Computed values

When Ba2HfOS3 in Immm is calculated with MN15-L, the average electron effective mass is 0.67 m_e. We ran r²SCAN+D4 on C6H2B2Cl2O4 in P-1 (at 2 GPa) and found that its average electron effective mass is 1.56 m_e. We ran DFT (r2SCAN) on SnGa4S7 in Pc (biaxially strained by -1% in the (001) plane) and found that its average electron effective mass is 0.44 m_e. When CsBiH in C2/m is calculated with hybrid DFT (HSE06), the average electron effective mass is 0.39 m_e. When PtS2 in P63mc is calculated with SCAN, the average electron effective mass is 0.33 m_e. When Ba2HfSe4 in P21/m is calculated with hybrid DFT (HSE06), the average electron effective mass is 0.61 m_e. When w-AlN (shear strain of +1.12% between the [11-20] and [1-100] directions) is calculated with DFT (r2SCAN), the average electron effective mass is 0.31 m_e. When Tl4F3Br in Pmmm is calculated with DFT (r2SCAN), the average electron effective mass is 0.36 m_e. We ran GLLB-SC on Be2SSe in I-42d (biaxially strained by -1% in the (100) plane) (remark: doubtful) and found that its average electron effective mass is 0.36 m_e. We ran DFT (r2SCAN) on Rb2VSeCl5 in I4mm (remark: doubtful) and found that its average electron effective mass is 2.95 m_e. We ran DFT (r2SCAN) on YNiSb in F-43m (biaxially strained by +0.8% in the (001) plane) (remark: doubtful) and found that its average electron effective mass is 0.78 m_e. We ran DFT (r2SCAN) on Zr2Si5C7 in R3m and found that its average electron effective mass is 0.34 m_e. When Ba2La2Cu2Se3S3 in Pm (+4.5% biaxial strain in the (001) plane) is calculated with DFT (PBEsol), the average electron effective mass is 0.68 m_e. When SrZnO2 in R-3m (biaxially strained by +2% in the (10-10) plane) is calculated with hybrid DFT (HSE06), the average electron effective mass is 0.51 m_e. We ran r²SCAN+D3(BJ) on MgSiO3 post-perovskite (uniaxial [100] strain of +1.2%) and found that its average electron effective mass is 0.39 m_e. When C8H6Se2 in P21/c (pressurized to 2 GPa) is calculated with GLLB-SC (remark: doubtful), the average electron effective mass is 2.14 m_e. When R-Nb2O5 in C2/m (-2% biaxial strain in the (010) plane) is calculated with DFT (r2SCAN), the average electron effective mass is 0.59 m_e. Experiment gives Nb2O5 (α) an electron mass of 4 m_e (oxygen-deficient, n-type, Seebeck effect). When C5FeTe5 in C2/c is calculated with r²SCAN+rVV10, the average electron effective mass is 2.02 m_e. When C28H14O6 in P21/c is calculated with rVV10 (remark: doubtful: the cell isn't fully relaxed), the average electron effective mass is 2.45 m_e. When CdZnS2 in P3m1 is calculated with DFT (PBEsol), the average electron effective mass is 0.14 m_e. We ran rev-vdW-DF2 on BS in Fmm2 and found that its average electron effective mass is 0.58 m_e. When C10H8N6 in P21 is calculated with HSE06+D3, the average electron effective mass is 3.31 m_e. When RbPbAs in P63mc is calculated with MVS, the average electron effective mass is 0.18 m_e. When W2Mo2SeTe7 in P3m1 (+1% uniaxial strain along [1-100]) is calculated with DFT-LDA (remark: doubtful: the gap is so narrow that the bands may be inverted), the average electron effective mass is 0.76 m_e. We ran DFT (r2SCAN) on MnAl2TiO6 in R3 (remark: not the ground state; doubtful) and found that its average electron effective mass is 3.34 m_e. We ran AM05 on h-WO3 in P6/mmm (shear strain of +2.25% between the [1-100] and [0001] directions) and found that its average electron effective mass is 0.23 m_e. Measurements on unstrained WO3 (P21/c) find an electron mass of 0.9 m_e (298 K, approximate value). When C17H15NS4 in P1 is calculated with HSE06+D3(BJ), the average electron effective mass is 2.92 m_e. When NaLa2TaO6 in P21/c is calculated with DFT (r2SCAN), the average electron effective mass is 2.44 m_e. When cubic CsPbBr3 in Pm-3m (uniaxial [110] strain of +0.5%) is calculated with DFT (PBEsol), the average electron effective mass is 0.19 m_e. When S in P3221 (biaxially strained by +3% in the (11-20) plane) is calculated with r²SCAN+D3(BJ) (remark: doubtful), the average electron effective mass is 0.57 m_e. When PtS in P42/mmc (-0.75% biaxial strain in the (001) plane) is calculated with rSCAN, the average electron effective mass is 1.08 m_e. When TaF3Br in C2/m is calculated with r²SCAN+D3(BJ) (remark: doubtful), the average electron effective mass is 5.85 m_e.